Li8Ag (I4/mmm) was studied in r²SCAN, where its average volume per atom equals 18.3 Å3/atom. tetragonal CdZnBa$_4$ (P4/nmm, no. 129) was studied in GGA-PBEsol, where its enthalpy of formation equals -0.17 eV per atom. cubic VCu$_3$Se$_4$ (P$\bar{4}$3m, no. 215) (P$\bar{4}$3m starting geometry) was studied in HSE, where its calculated VBM–CBM gap equals 1.76 eV. monoclinic In$_4$SrBaO$_8$ (Pm, no. 6) was studied in r²SCAN, where its average volume per atom equals 15.3 Å3/atom.